gas-phase reaction Se(NEtMe)2 + H2O → Se(NEtMe)(OH) + HNEtMe by r2SCAN-D4//PBE0-D3(BJ) (remark: not checked against measurements; the barrier from the reactants' complex may be much higher) → activation enthalpy at 298 K (one step, from separated reactants) 90.0 kJ/mol
gas-phase reaction Zn(OtBu)2 + HF → ZnF(OtBu) + tBuOH by CCSD(T)//PBE0-D3(BJ) (remark: not checked against measurements; the saddle lies below the separated products; the reactants first form a complex; the barrier from the reactants' complex may be much higher) → activation enthalpy at 298 K (one step, from separated reactants) -50.7 kJ/mol
bimolecular gas-phase abstraction step H + Hf(CH₃O)₄ → Hf(CH₃O)₃(HCHO) + H₂ by PBE0-D3(BJ)//ωB97X-D3(BJ) (remark: the same calculation in ωB97M-V missed its lab check on activation energies) → activation enthalpy at 298 K (from separated reactants, doublet path) 6.2 kJ/mol
the gas-phase reaction MoCl5 + SiH(NH2)3 → MoHCl4 + SiCl(NH2)3, second reactant: a molecular model of a hydride on nitride; surface modeled: silicon nitride by r2SCAN-D4//ωB97X-D3(BJ) (remark: not checked against measurements) → activation enthalpy at 298 K (from separated reactants, doublet path) -10.0 kJ/mol
gas-phase reaction Mg(OEt)2 + NH3 → Mg(NH2)(OEt) + EtOH by CCSD(T)//PBE0-D3(BJ) (remark: not checked against measurements; the saddle lies below the separated products; the reactants first form a complex; the barrier from the reactants' complex may be much higher) → activation enthalpy at 298 K (one step, from separated reactants) -34.1 kJ/mol
gas-phase reaction Cu(iPr-amd) → Cu(CH3) + CH3CH(CH3)NC(CH3)NCHCH3, iPr-amd: N,N'-diisopropylacetamidinate by CCSD(T)//PBE0-D3(BJ) (remark: the same calculation in ωB97M-V missed its lab check on main-group barriers; the saddle lies below the separated products) → activation enthalpy at 298 K (one step) 82.2 kJ/mol
gas-phase reaction GeBr4 + H2O → GeBr3(OH) + HBr by ωB97M(2)//PBE0-D3(BJ) (remark: not checked against measurements; the barrier from the reactants' complex may be much higher) → activation enthalpy at 298 K (one step, from separated reactants) 99.4 kJ/mol
the gas-phase abstraction AlF3 + H → AlF2 + HF by CCSD(T)//ωB97X-D3(BJ) (remark: the same calculation in ωB97M-V missed its lab check on activation energies; the saddle lies below the separated products) → activation enthalpy at 298 K (from separated reactants, doublet path) 82.3 kJ/mol
the gas-phase addition MoOCl3 + CH3OH → Mo(CH3O)(OH)Cl3 by PW6B95-D3(BJ)//ωB97X-D3(BJ) (remark: not checked against measurements) → activation enthalpy at 298 K (from separated reactants, doublet path) 62.6 kJ/mol
gas-phase oxidative addition Ir(hfac)(CO) + NH3 → IrH(hfac)(NH2)(CO), hfac: hexafluoroacetylacetonate by PW6B95-D3(BJ)//ωB97X-D3(BJ) (remark: the same calculation in ωB97M-V missed its lab check on activation energies) → activation enthalpy at 298 K (from separated reactants, singlet path) -68.8 kJ/mol
gas-phase reaction SnH3Et → SnH4 + C2H4 by CCSD(T)//PBE0-D3(BJ) (remark: not checked against measurements) → activation enthalpy at 298 K (one step) 354.5 kJ/mol
gas-phase reaction GaH2Et → GaH3 + C2H4 by r2SCAN-D4//PBE0-D3(BJ) (remark: the same calculation in ωB97M-V missed its lab check; the saddle lies below the separated products) → activation enthalpy at 298 K (one step) 116.6 kJ/mol
gas-phase reaction Al(C2H5)Cl2 → AlHCl2 + C2H4 by ωB97M-V//PBE0-D3(BJ) (remark: this method missed its lab check on main-group barriers) → activation enthalpy at 298 K (one step) 154.5 kJ/mol
gas-phase reaction Al(C2H5)2(dmap) → Al(CH3N(CH2)CH2CH(CH3)O)(C2H5) + C2H6, dmap: 1-dimethylamino-2-propoxide by optB88-vdW//PBE0-D3(BJ) (remark: the same calculation in ωB97M-V missed its lab check on main-group barriers) → activation enthalpy at 298 K (one step) 208.4 kJ/mol
gas-phase abstraction Al(CH3CH(CH3)O)(CH3)2 + CH3 → Al(CH3CH(CH2)O)(CH3)2 + CH4 by PBE0-D3(BJ)//ωB97X-D3(BJ) (remark: the same calculation in ωB97M-V missed its lab check on activation energies) → activation enthalpy at 298 K (from separated reactants, doublet path) 36.6 kJ/mol
gas-phase reaction Sb(OtBu)3 → Sb(OH)(OtBu)2 + Me2C=CH2 by r2SCAN-D4//PBE0-D3(BJ) (remark: not checked against measurements) → activation enthalpy at 298 K (one step) 201.0 kJ/mol
gas-phase reaction Sc(Me-amd)3 → Sc(CH3NC(CH2)NCH3)(Me-amd) + HMe-amd, HMe-amd: N,N'-dimethylacetamidine, Me-amd: N,N'-dimethylacetamidinate by ωB97M(2)//PBE0-D3(BJ) (remark: the same calculation in ωB97M-V missed its lab check on main-group barriers; the saddle lies below the separated products) → activation enthalpy at 298 K (one step) 172.9 kJ/mol
the gas-phase ligand exchange SiH2I2 + SiH3N(CH3)2 → SiHI2N(CH3)2 + SiH4 by PBE0-D3(BJ)//ωB97X-D3(BJ) (remark: not checked against measurements; part of the path wasn't followed, so the barrier may be higher) → activation enthalpy at 298 K (from separated reactants, singlet path) 57.6 kJ/mol
gas-phase reaction TaCl5 + H2S → TaCl4(SH) + HCl by CCSD(T)//PBE0-D3(BJ) (remark: not checked against measurements; the barrier from the reactants' complex may be much higher) → activation enthalpy at 298 K (one step, from separated reactants) 28.0 kJ/mol
the gas-phase oxidative addition WCp2 + H2O → WHCp2(OH) by r2SCAN-D4//ωB97X-D3(BJ) (remark: the same calculation in ωB97M-V missed its lab check on activation energies; strong spin-orbit coupling is left out) → activation enthalpy at 298 K (from separated reactants, singlet path) 6.5 kJ/mol
NbF₅ + SiH₂Cl₂ → Nb(SiHCl₂)F₄ + HF (silylation, gas phase) by ωB97M-V//ωB97X-D3(BJ) (remark: not checked against measurements) → activation enthalpy at 298 K (from separated reactants, singlet path) 169.6 kJ/mol
gas-phase reaction Li(Me-amd) + H2O → Li(OH) + HMe-amd, Me-amd: N,N'-dimethylacetamidinato by CCSD(T)//PBE0-D3(BJ) (remark: not checked against measurements; the saddle lies below the separated products; the reactants first form a complex; the barrier from the reactants' complex may be much higher) → activation enthalpy at 298 K (one step, from separated reactants) -65.9 kJ/mol
abstraction SiHCl₃(g) + CH₃(g) → SiCl₃(g) + CH₄(g) by ωB97M-V//ωB97X-D3(BJ) (remark: this method missed its lab check on activation energies) → activation enthalpy at 298 K (from separated reactants, doublet path) 23.6 kJ/mol
the gas-phase abstraction Cu(dmap)2 + H → Cu(CH3N(CH2)CH2CH(CH3)O)(dmap) + H2, dmap: 1-dimethylamino-2-propoxide by r2SCAN-D4//ωB97X-D3(BJ) (remark: the same calculation in ωB97M-V missed its lab check on activation energies; spin-contaminated) → activation enthalpy at 298 K (from separated reactants, singlet path) -30.2 kJ/mol